| formula | system | functional | remark | infrared intensity I⊥ (per cell, field perpendicular to the surface plane) [km/mol] |
|---|---|---|---|---|
| SiO2(101) (α-cristobalite, 4.9 single silanols/nm²) | band of the O-H stretch of weakly hydrogen-bonded OH bonded to Si (the lower in wavenumber of 2 such; 2 modes per cell) at the reacting site before the step O-H* + SiMe2(NMe2)2 → O-SiMe2(NMe2)* + HNMe2, simulation cell of 1.6 nm² | r2SCAN+rVV10 | not checked against measurements | 35 |